Simulation summary

We ran DFT-r2SCAN on Ga3Co (P42/mnm, tetragonal) (r²SCAN geometry) and found that its specific Sharvin conductance, (001) plane is 0.239 ×10¹⁵ S/m², its specific Sharvin conductance, (100) plane is 0.219 ×10¹⁵ S/m², its specific Sharvin conductance, (110) plane is 0.205 ×10¹⁵ S/m², its specific Sharvin conductance, (101) plane is 0.216 ×10¹⁵ S/m² and its specific Sharvin conductance, (111) plane is 0.218 ×10¹⁵ S/m².